Calculated properties

With PET-OMat-S (machine-learned potential), we obtain for HfZr2Ru4Ge2Si2 in Immm a shear modulus (VRH average) of 64.33 GPa, a Hill-averaged Young's modulus of 172.5 GPa, a VRH Poisson's ratio of 0.341, a longitudinal wave speed c_L in a polycrystal of 5.435 km/s, a v_t (polycrystal) of 2.672 km/s and a θ_D^el of 353.1 K.